Simulation summary

Within r²SCAN-D4//ωB97X-D3(BJ), the gas-phase dissociative electron attachment e⁻ + Si(OH)(OtBu) → Si(OH)⁻ + OtBu (remark: not checked against measurements) is found to have a thermochemical onset at 0 K of 4.04 eV.
the gas-phase dissociative electron attachment e⁻ + GeMe2Cl → GeMe2 + Cl⁻ was studied in CCSD(T)//ωB97X-D3(BJ) (remark: not checked against measurements; a structure keeps a stray imaginary mode), where its thermochemical onset at 0 K equals -0.43 eV.